First-principles data

the transition state for diffusion of H into the Rh(100) surface, the most weakly bound atom of an adsorbed layer of 10.4 H atoms/nm² (6 per cell), with the others left on the surface, between its most stable site up to 2.15 Å deep and that 2.15 to 4.3 Å deep by rev-vdW-DF2 (remark: the saddle leads to a state with another adatom moved) => wavenumber ν̃ of the lower of two localised H modes across the path in a static lattice 1531 cm^-1, higher of the two H vibrational frequencies perpendicular to the path (host atoms fixed) 1591 cm^-1